Computed values

| compound | symmetry | system | method | remark | result |
|---|---|---|---|---|---|
| amorphous In-Ga-Zn oxide (In:Ga:Zn = 1:1:2) | - | Ga atom (bonded to 5 O at 1.83 to 2.25 Å), defect-free, quenched sample 3 | HSE06 on r2SCAN geometries | such values missed their lab check; a learned potential made the glass | ⁷¹Ga quadrupolar coupling constant C_Q 27.2 MHz |
| gallium zinc oxide (amorphous, 1 Ga per 2 Zn) | - | O atom (neighbours Ga at 1.84 Å (which has 4 O), Ga at 1.84 Å (4 O), Zn at 1.96 Å (4 O)), defect-free, melt-quenched sample 1 | LAK ΔSCF on r2SCAN geometries | not checked against measurements; a learned potential made the glass | E_B(O 1s) − ⟨E_B(O 1s, defect-free film)⟩ 0.20 eV |
| MoTaN | P4/nmm, No. 129 | after r2SCAN structural relaxation | PBEsol + Boltzmann transport with a constant mean free path | the same calculation in r2SCAN missed its lab check; the lattice has imaginary phonons at 295 K in one or more functionals; so anisotropic that a polycrystal's value can lie far from the mean | apparent carrier density 1/(e·abs(⟨R_H⟩)) at 295 K 2.22 ×10²² cm⁻³; μ_Hall/ℓ (T = 295 K, MFP ℓ in nm) 2.15 cm²/Vs |
| bare W(110) | - | ordered monolayer of the sulfonic acid C10H5F17O3S (R-SO3H → RSO3* + ½ H2, R = 1H,1H,2H,2H-perfluorodecyl), 3.54 molecules per nm², 1 per cell | optB88-vdW on rev-vdW-DF2 geometries | not checked against measurements | average reaction energy per adsorbate (uncoated surface and gas as reference, negative = favourable) -3.61 eV |
| diamond cubic Si | - | Nb interstitial defect (Nb_i), total magnetization (μB): 2 for q = +1, 1 for q = 0 | HISS | such values missed their lab check | Franck–Condon shift d_FC in charge state +1, from the geometry of charge state 0 0.09 eV; Huang–Rhys factor S for relaxation in charge state +1 from the geometry of charge state 0 3.6; effective phonon energy at charge +1, +1/0 configuration coordinate 25 meV; Franck–Condon shift d_FC in charge state 0, from the geometry of charge state +1 0.09 eV; Huang–Rhys factor S for relaxation in charge state 0 from the geometry of charge state +1 3.4; effective phonon energy at charge 0, +1/0 configuration coordinate 26 meV |
| gas-phase negative ion formation via e⁻ + COBr → CO + Br⁻ | - | - | B2GP-PLYP-D3(BJ)//ωB97X-D3(BJ) | not checked against measurements | E_th (thermochemical, 0 K) -3.32 eV |
| pyridine adsorbed on β-Si3N4(0001) with 6.0 OH and 6.0 NH per nm² | - | adsorbed as the whole molecule, 0.67 per square nanometre | RPA+rSE@PBEsol//r2SCAN+rVV10 | not checked against measurements; the surface is metastable, as it has a lower form | adsorption energy E_ads (negative = exothermic) -0.72 eV |
| defect complex of an oxygen vacancy and an added nitrogen atom near the a-Al2O3/a-InGaZnO4 heterointerface | - | at a depth of 0.4 Å in amorphous Al2O3 from interface 2 | HSE06 | one site in one model; includes a wider rearrangement of the stack; this method missed its lab check | defect level (+2/-1) above E_V of a-InGaZnO4 1.98 eV |
| isolated neutral He–Pd atom pair | - | collision: head-on, energy: CM frame, electronic state: lowest found | scalar-relativistic CCSD(T) | not checked against measurements | closest-approach distance at 1 eV 1.472 angstrom; closest-approach distance at 3 eV 1.287 angstrom; closest-approach distance at 10 eV 1.067 angstrom; closest-approach distance at 30 eV 0.852 angstrom; closest-approach distance at 100 eV 0.621 angstrom; closest-approach distance at 300 eV 0.4404 angstrom |
| Mo | Im-3m, No. 229 | fully relaxed (110)[1-10] shear deformation | r²SCAN | - | lowest phonon frequency at 14% shear strain (small-supercell wavevectors, translational modes excluded, negative if imaginary) 2.89 THz |
| amorphous indium zinc oxide (1:1 In:Zn) with one O replaced by N | - | first shell of the O site before the defect is introduced: Zn at 1.93 Å, In at 2.11, 2.13 and 2.62 Å | HISS | a learned potential made the glass; not checked against measurements, and a related check on crystals missed; a single hole may be bound too weakly; one site in one model | donor level (+/0) below E_c 1.29 eV; acceptor level (0/-) below E_c 0.88 eV; donor level (+/0) above E_v 1.47 eV; acceptor level (0/-) above E_v 1.87 eV |
| gas-phase reaction Ga(EtCp) → Ga + EtCp | - | - | a collision-limit estimate on ωB97M-V//PBE0-D3(BJ) | not checked against measurements | upper limit of log10 k∞ (k∞ in s⁻¹) at 200 °C -20.4; upper limit of log10 k∞ (k∞ in s⁻¹) at 300 °C -13.8; upper limit of log10 k∞ (k∞ in s⁻¹) at 400 °C -9.2 |
| reaction 1/2 [RhCl(CO)2]2(g) + HCHO(g) → Rh(s) + 3 CO(g) + 1/2 H2(g) + HCl(g) | - | - | rev-vdW-DF2 | this method missed its lab check, putting depositions too far uphill | ΔE_elec of reaction 2.01 eV; reaction free energy at 200 °C with each gas at 1 bar -0.22 eV; reaction free energy at 300 °C with each gas at 1 bar -0.63 eV; reaction free energy at 400 °C with each gas at 1 bar -1.03 eV |
| indium zinc oxide (amorphous, 2 In per 1 Zn) | - | In atom (bonded to 6 O; to 5 O without the defect; 2.55 Å from the defect) at interstitial H (charge -1; as a hydroxyl; nearest metals In at 2.5 Å, In at 2.8 Å, In at 2.8 Å, In at 3.1 Å and In at 3.4 Å) | LAK on r2SCAN geometries | such values missed their lab check, which had only other elements; a learned potential made the glass; metals trap two of the electrons, and in HSE06 such forms are almost never as stable as charge +1; includes a lasting rearrangement of the glass | quadrupole coupling constant C_Q of ¹¹⁵In 110 MHz |
| HF-assisted hydrolysis of the Si–O bond in the SiO2 cluster model Si(OH)3-OSiH3 in aqueous solution | - | associative alternative to the lowest reaction path identified, at 1 M etchant with 3 more explicit waters | ωB97M-V/C-PCM//B3LYP-D4 | this method missed its lab check | Gibbs free energy barrier at 25 °C (largest rise from the reactants or any preceding minimum) 96.5 kJ/mol |
| the gas-phase dissociative ionization e⁻ + BiPh2 → BiPh⁺ + Ph + 2 e⁻ | - | - | PBE0-D3(BJ)//ωB97X-D3(BJ) | not checked against measurements | E_th (thermochemical, 0 K) 9.43 eV |
| gas-phase ion-pair formation e⁻ + ZnH(NMe2) → ZnH⁺ + NMe2⁻ + e⁻ | - | - | PBE0-D3(BJ)//ωB97X-D3(BJ) | not checked against measurements | E_th (thermochemical, 0 K) 10.33 eV |
| low-density a-InGaZnO4 (ρ = 5.53 g/cm³) | - | Zn atom (bonded to 4 O; 2.45 Å from the defect) at an O vacancy holding two H (charge +2; as one H on metal and a hydroxyl; the missing O was bonded to 2 In and 1 Zn; nearest metals In at 2.1 Å, In at 2.1 Å, Zn at 2.6 Å, Zn at 3.6 Å and Zn at 3.6 Å) | LAK on r2SCAN geometries | such values missed their lab check; a learned potential made the glass; the sign means little, as η is near 1 | electric quadrupole interaction constant C_Q(⁶⁷Zn) -20.5 MHz |
| gas-phase ion-pair formation e⁻ + NtBu → (CH3)2CN⁺ (rearranged) + CH3⁻ + e⁻ | - | parent molecule: tert-butylnitrene | PBE0-D3(BJ)//ωB97X-D3(BJ) | not checked against measurements | E_th (thermochemical, 0 K) 7.17 eV |
| Hf0.5Zr0.5O2:In (Pca2₁, 12.5% cation-site substitution, 3.12% of O sites vacant for charge balance) | - | σ = 0, Hf14Zr14In4O62 SQS (one configuration), homogeneous P reversal through P4_2/nmc | PBEsol | not checked against measurements; the tetragonal structure is distorted | ΔE_sw (switching barrier) 27.6 meV per formula unit; energy difference between the reversed and initial states at fixed dopant positions 8.6 meV per formula unit; switched charge density along c divided by two (P_s) 42.6 μC/cm² |
| As in place of one Ru atom 4.3 Å below the Al-terminated RuAl(100) surface | - | - | rev-vdW-DF2 | - | z(As) − z(top atoms of clean surface) -4.48 angstrom; off-centre displacement of the arsenic atom 0.18 angstrom; r(As–nearest Al) 2.66 angstrom; r(As–nearest Ru) 2.69 angstrom; AIM atomic charge q_As -0.93 e; max. host atom displacement 0.17 angstrom |
| gas-phase dissociative ionization e⁻ + AlMe(NHMe) → AlMe⁺ + NHMe + 2 e⁻ | - | - | r2SCAN-D4//ωB97X-D3(BJ) | not checked against measurements | E_th (thermochemical, 0 K) 10.34 eV |
| In-Ga-Zn oxide (amorphous, 1:3:2 metal atomic ratio) | - | 24 Zn atoms, defect-free, melt-quenched sample 4 | r²SCAN | not checked against measurements; a learned potential made the glass | Zn 1s XPS binding energy shift from the all-Zn average (initial-state approximation, mean of the 20 sites coordinated to 4 O) 0.02 eV; Zn 1s XPS binding energy shift from the all-Zn average (initial-state approximation, mean of the 4 sites coordinated to 5 O) -0.08 eV |
| unsupported 8-cation-layer Hf0.5Zr0.5O2 (011) slab cleaved from the monoclinic P21/c phase | - | alternating Hf/Zr planes, under +3% in-plane biaxial strain, no adsorbates | r2SCAN+rVV10 | this method missed its lab check | interlayer relaxation between cation layers 7 and 8 relative to the bulk (numbered from the surface with the higher vacuum level) -22.6 % |